Compound  Symmetry  Theory  Result
BaLaCo4P4  P4/mmm  r2SCAN  orbital-resolved DOS at EF for Ba 5d (eV⁻¹ per Ba atom) 0.29; orbital-resolved DOS at EF for La 5d (eV⁻¹ per La atom) 0.47; orbital-resolved DOS at EF for La 4f (eV⁻¹ per La atom) 0.094; orbital-resolved DOS at EF for Co 3d (eV⁻¹ per Co atom) 0.57; orbital-resolved DOS at EF for P 3p (eV⁻¹ per P atom) 0.27
InPd₂Sc₂  Immm, no. 71  r2SCAN  ρ × λ (worst axis) 42.5 ×10⁻¹⁶ Ω m²
Co₃Fe  P2/m, no. 10  r2SCAN  d ln M/d ln V 0.41; modulus of hydrostatic compression 202 GPa
AlFe₂Zr₂  Cmmm, no. 65  r2SCAN  interband ε2 at 3 eV 17; interband ε2 at 5 eV 9.1
Pt₃PdCa₂  R3̄m, no. 166  r2SCAN  450 nm reflectance 51 %; 550 nm reflectance 56 %; 633 nm reflectance 62 %; 650 nm reflectance 64 %
NiZr₃N  Cmcm, no. 63  r2SCAN  orbital-resolved DOS at EF for Zr 4d (eV⁻¹ per Zr atom) 0.54; orbital-resolved DOS at EF for Ni 3d (eV⁻¹ per Ni atom) 0.39; orbital-resolved DOS at EF for N 2p (eV⁻¹ per N atom) 0.052
PuAgNa₂I₆  R3, no. 146  r²SCAN+U  absolute local spin moment on Pu including SOC 4.76 μ_B; total ms (with SOC) 4.86 μB per formula unit
Sn₂MoTi₅  I4/mmm, no. 139  r2SCAN  n(Sn 5p) per atom summed over filled states 3.1; tin 5p band centre (filled states only, Fermi level at zero) -3.24 eV
Zn₂Pd₅  C2/c, no. 15  r2SCAN  bare conduction-electron plasma energy Ep 3.93 eV; minimum unscreened ħω_p over polarizations 3.53 eV; localised surface plasmon Q factor (−ε1/ε2) for 633 nm light 0.41; solar energy absorption of an opaque layer 35 %; fraction of daylight transmitted by a 10-nm-thick film 24 %; width of the hyperbolic region 0.00 eV
Y3Ni4In2  C2/m  r2SCAN  interband ε2 at 3 eV 11; interband ε2 at 5 eV 6.7
In₅Ag  P4/mmm, no. 123  r2SCAN  Ag–In nearest-neighbor distance 3.01 Å; NN In–In separation 3.28 Å
Au₃Cu₂Pd₃  Immm, no. 71  r2SCAN  interband ε2 at 3 eV 10; interband ε2 at 5 eV 5.1